Simulation summary

arsenopyrite-type RuSSb by r²SCAN → volume 18.5 Å³/atom
trigonal BaO₆PbW (P312, no. 149) by r²SCAN → static dielectric constant 25.9
Ti2Zn2Sn (Cmmm) by HSE → formation energy -0.22 eV/atom
trigonal Al₂As₂InSb (P3m1, no. 156) by TM → formation energy -0.18 eV/atom
NaAgS (P4/nmm) by GGA-PBEsol → shear modulus (Hill average) 21.87 GPa, Young's modulus (Hill average) 57.06 GPa, elastic constant C11 83.47 GPa, elastic constant C12 25.44 GPa, elastic constant C13 35.08 GPa
monoclinic N₃Ti₂V₂ (C2/m, no. 12) by r²SCAN → volume 10.1 Å³/atom
triclinic MgPSb₃Si₂Zn (P1, no. 1) by HISS (remark: doubtful: it includes the strain energy of another functional's geometry) → energy of mixing from MgZnSi2P4 and MgZnSi2Sb4 in the I-4 structure 28.64 meV/atom
rhombohedral HgS₆SeZn₆ (R3m, no. 160) by r2SCAN+rVV10 → formation energy -0.88 eV/atom